Simulation summary

AcZn2VN4 [I-42m], +2% uniaxial strain along [001], other dimensions held / DFT (PBEsol) / ε(0) 23.6
TiBaN2 [I-42d] / DFT (PBEsol) / ε(0) 21.7
KAsF6 [R-3], +1.5% [0001] uniaxial strain / r2SCAN meta-GGA / ε(0) 5.3
GaB4As3PSb [P1], -1.6% [100] uniaxial strain / r2SCAN meta-GGA / ε(0) 10.9
CsClF6 [R-3m] / r2SCAN meta-GGA / ε(0) 7.6
Li3PTeSe3 [Cm], (100) in-plane biaxial strain of +0.75% / r2SCAN meta-GGA / ε(0) 8.4
ordered Ba1.5Sr0.5H3Br [Cm] / DFT (PBEsol) / ε(0) 11.3
AlPtTiLi [F-43m] / DFT (PBEsol) / ε(0) 29.5
ordered KTe0.5Se1.5 [Cc] / r2SCAN meta-GGA (remark: doubtful: it relaxed to a cell whose proportions differ from the given one's by over 8%) / ε(0) 7.0
Ca3Ba3Se5S [Cm] / DFT (PBEsol) / ε(0) 13.3
LaVO4 [P4/nbm], at 3 GPa / DFT (PBEsol) / ε(0) 16.3
K2RbFrOBr2 [I4mm] / DFT-LDA (remark: doubtful) / ε(0) 7.6